Simulation summary

crystal; symmetry; system; theory; nuclear quadrupole coupling constant (NQCC) of gallium-69 [MHz]; electric field gradient asymmetry parameter; net spin within the atom's Voronoi cell [electrons]; site-projected net spin of s character (PAW sphere) [electrons]; p contribution to the site's PAW-sphere spin magnetisation [electrons]; d-projected spin magnetization within the atom's PAW sphere [electrons]
gallium nitride (GaN); -; iron–germanium complex (Fe_Ga–Ge_Ga), charge +1, spin 5/2, about Cs symmetry, nucleus: Ga with 4 N at 1.95 Å, 3.19 Å from the atom with the most spin; HSE06; 2.42; 0.43; 0.010; 0.002; 0.006; 0.004
beta-Ga2O3; C2/m; Cl on O's site next to Zn on Ga's site, charge +1, spin 1/2, on the Ga site with 4 O at a mean 1.84 Å and the O site with 3 Ga at a mean 1.91 Å, about C1 symmetry, nucleus: Ga with 4 O at 1.82 to 1.90 Å, 1.9 Å from the atom with the most spin; HSE06; 29.3; 0.80; -0.004; -0.003; -0.007; 0.003